First-principles data

## RuAl (CsCl prototype), Σ3 (112)[1-10] symmetric tilt grain boundary, Ni on Al site, one Al atom replaced by solute per 0.87 nm² of GB, 1.4 Å from the boundary plane
r²SCAN results
remark: not checked against measurements; a lower, rearranged form isn't counted; the host has moments that may be an artifact
energy change on moving the solute from a substitutional site in bulk RuAl to the segregation site: -0.23 eV

## Cl occupying Ru sites at the coincidence-lattice interface of RuAl(110) against N-terminated TiN(111), 1 solute per 1.64 nm², 13:21 surface unit cell match, twist angle 11.3°, TiN strain 1.7% and -1.2%
PBEsol results
remark: not checked against measurements; an idealized interface, with no sites tried inside the TiN
segregation energy at the most stable site, relative to a substitutional site in bulk RuAl (negative = favorable segregation): -1.95 eV

## Cl substituting for Al at the metastable form of the coincidence interface of RuAl(110) with O-terminated α-quartz SiO2(0001), one solute atom per 1.26 nm², matched at 10:6 surface cells, rotated by 0°, SiO2 strained by 1.1% and -1%
RPBE results
remark: not checked against measurements; an idealized interface, with no sites tried inside the SiO2; the partner has distorted; the clean interface may be only metastable; the host has moments that may be an artifact; the interface was relaxed in a higher electronic state; the solute relaxes over 1 Å off that site
segregation energy at the most stable site, relative to a substitutional site in bulk RuAl (negative = favorable segregation): -4.28 eV

## S on the Al site at the coincidence interface between RuAl(110) and Ta-terminated TaN(0001) in the WC structure, substituting on the most open Al site, one solute atom per 1.51 nm², matched at 6:10 surface cells, rotated by 24.7°, TaN strained by 1.6% and -0.5%
r²SCAN results
remark: not checked against measurements; an idealized interface, with no sites tried inside the TaN
energy change on moving the solute from a substitutional site in bulk RuAl to the segregation site: 0.12 eV